{"compound": "SrCu3Se3 (strontium copper selenide)", "space_group": "R-3", "method": "DFT (r2SCAN)", "modulus of rigidity (G) [GPa]": 20.8, "elastic modulus (E) [GPa]": 55.2, "Poisson's ratio ν": 0.33, "crystallographic density D_x [g/cm3]": 5.64, "bulk modulus (K) [GPa]": 53.7, "A^U": 1.2}
{"compound": "Ni-Ga compound Ni13Ga9", "space_group": "C2/m", "method": "DFT (r2SCAN)", "modulus of rigidity (G) [GPa]": 73.8, "elastic modulus (E) [GPa]": 194, "Poisson's ratio ν": 0.32, "crystallographic density D_x [g/cm3]": 8.78, "bulk modulus (K) [GPa]": 175, "A^U": 0.49}
{"compound": "Hf3TiS8 (hafnium titanium sulfide)", "space_group": "R-3m", "method": "r2SCAN+rVV10", "modulus of rigidity (G) [GPa]": 20.9, "elastic modulus (E) [GPa]": 53.0, "Poisson's ratio ν": 0.27, "crystallographic density D_x [g/cm3]": 5.24, "bulk modulus (K) [GPa]": 28.5, "A^U": 14}
{"compound": "La2Pt3AgSi4 (lanthanum platinum silver silicide)", "space_group": "P-4m2", "method": "DFT (r2SCAN)", "modulus of rigidity (G) [GPa]": 64.6, "elastic modulus (E) [GPa]": 168, "Poisson's ratio ν": 0.30, "crystallographic density D_x [g/cm3]": 9.66, "bulk modulus (K) [GPa]": 141, "A^U": 0.29}